Computed values

Crystal, System, Theory, Remark, Result
periclase (MgO), Ar interstitial, r2SCAN meta-GGA, the guest may have taken a host atom's site, argon Bader net charge at a total defect charge of +2 -0.15 e
t-ZrO2, Ar interstitial, r2SCAN meta-GGA, -, argon Bader net charge at a total defect charge of +4 0.01 e; argon Bader net charge at a total defect charge of +2 -0.01 e; argon Bader net charge at a total defect charge of 0 -0.05 e; argon Bader net charge at a total defect charge of -1 -0.13 e